Computed values

crystal; symmetry; case; functional; result
Hf2Zr2Ti3N7; R3m; lead substituting for titanium (site 3 of 3), dopant: Pb, 16.7%; DFT-PBEsol; near-Fermi-level density of states (DOS, window half-width ≈ 0.4 eV) 0.315 states/eV per atom
ZrNb2Si2C5; P3m1; Sn substituting for C (next to 4 Nb), 1 in 20; HLE17; near-Fermi-level density of states (DOS, window half-width ≈ 0.4 eV) 0.281 states/eV per atom
Mo15Co; Pm-3m; neutral cobalt-on-molybdenum antisite defect (site 1 of 4), periodic cell with 32 atoms; DFT-PBEsol; "near-Fermi-level density of states (DOS, window half-width ≈ 0.4 eV) 0.857 states/eV per atom; spin polarisation in the vicinity of the Fermi level -8.11 %; cell spin magnetic moment 5.03 μB; maximum site-projected spin moment 1.305 μB"
SnGe13; Imm2; -; DFT (LDA); near-Fermi-level density of states (DOS, window half-width ≈ 0.4 eV) 0.037 states/eV per atom
Pt3Ag3Te8; R-3m; -; DFT (LDA); near-Fermi-level density of states (DOS, window half-width ≈ 0.4 eV) 0.539 states/eV per atom
Mg2Pd3Si; R-3m; -; DFT-PBEsol; near-Fermi-level density of states (DOS, window half-width ≈ 0.4 eV) 0.260 states/eV per atom
VPd2Zn; P4/mmm; neutral vanadium vacancy, periodic cell with 32 atoms; r²SCAN+SOC; near-Fermi-level density of states (DOS, window half-width ≈ 0.4 eV) 0.680 states/eV per atom
ordered Pd3Al0.5In0.5; Fm-3m; -; DFT-PBEsol; "near-Fermi-level density of states (DOS, window half-width ≈ 0.4 eV) 0.758 states/eV per atom; G_VRH 53.57 GPa; Young's modulus (Voigt–Reuss–Hill average) 146.3 GPa; second-order elastic constant C11 217.6 GPa; second-order elastic constant C12 163.8 GPa; second-order elastic constant C44 84.68 GPa"